Q: What does PET-OMat-S (machine-learned potential) give for Mg2Pb (Fm-3m) (-1.5% biaxial strain in the (001) plane)?
A: The min. optical phonon freq. at Γ (imag. as negative) is 166.8 1/cm.

Task: estimate the CHGNet 0.3.0 (machine-learned potential) result for VH2 (Fm-3m) (on the lattice of TiH2).
Answer: min. optical phonon freq. at Γ (imag. as negative) 407.8 1/cm

Q: What does LDA give for TiSiTe2 (Pmm2)?
A: The min. optical phonon freq. at Γ (imag. as negative) is -25.96 1/cm.

Task: estimate the PBE result for Al4SbAs3 (P-43m) (+1.5% biaxial strain in the (001) plane).
Answer: min. optical phonon freq. at Γ (imag. as negative) 83.75 1/cm